Simulation summary

CH3CHCH on the mixed silicon/titanium-terminated Ti5Si3 (0001) surface by rev-vdW-DF2 (remark: the program warned about an electronic state; some starts fell apart, so it may be short-lived) -> net adsorbate charge (Bader partitioning of the electron density) -1.24 e, work function change upon adsorption at one adsorbate per 1.44 nm² -0.35 eV, harmonic ν_max of the adsorbate 3006 1/cm
Si2H6 adsorbed on Si-terminated CoSi2(111) precovered with 3.4 acac per nm², 1.49 nm² cell, acac: acetylacetonate by rev-vdW-DF2 (remark: the layer has a lower arrangement that the search missed) -> net adsorbate charge (Bader partitioning of the electron density) 0.00 e, adsorbate-induced work function change 0.06 eV, harmonic ν_max of the adsorbate 2180 1/cm